{"compound": "CuAl3P2Se2", "space_group": "P-4m2", "method": "HSE06+SOC", "undoped thermopower S at 900 K with relaxation time inversely proportional to the DOS [μV K⁻¹]": -961}